compound  theory  As-N distance to the leaving ligand in the reactant [Å]  total Wiberg-Mayer bond order to the leaving ligand  relaxed force constant of the bond that breaks [N/m]  Bader charge on the leaving ligand in the reactant [e]  electronic dissociation energy to unrelaxed fragments [kJ/mol]
gas-phase reaction As(NCO)3 → As(NCO)2 + NCO  PBE0-D3(BJ)  1.840  0.81  274  -0.58  334